Computed values

Crystal  Space group  Case  Theory  Vertical relaxation of surface gallium (negative towards the centre of the slab) [angstrom]
(010)-oriented Ti₃GaN surface  Cmcm, #63  outermost layer half a layer of Ga, subsurface 2 Ti  DFT (r2SCAN)  0.01